r²SCAN predicts that C on Si at the coincident-site interface of tetragonal MoSi2 (110) and β Si3N4 (0001) (substituting for Si on the interface plane, one solute atom per 0.53 nm², matched at 3:1 surface cells, rotated by 29.9°, Si3N4 strained by 3.1% and 2.8%) (remark: not checked against measurements; an idealized interface, with no sites tried inside the Si3N4; the solute relaxes over 1 Å off that site) has a segregation energy from a substitutional site in bulk MoSi2 (negative if bound) of -1.42 eV.